First-principles data

Task: estimate the LAK on r2SCAN geometries result for an In atom (neighbours O at 2.11, 2.16, 2.18, 2.20, 2.33 and 2.40 Å; nearest metal Ga at 3.17 Å; 6.76 Å from the defect) at an O vacancy holding one H (charge 0; as H on metal; the missing O was bonded to 3 Ga; nearest metals Ga at 1.8 Å, Ga at 2.1 Å, Ga at 2.3 Å, Ga at 3.2 Å and Ga at 3.3 Å) in a-InGaO (In:Ga = 1:5) (remark: a learned potential made the glass; it may ionize in a larger cell; this form is never the stable one in HSE06).
Answer: net s spin on the atom (in its PAW sphere) 0.001 electrons, net p spin on the atom (in its PAW sphere) 0.000 electrons and net d spin on the atom (in its PAW sphere) 0.000 electrons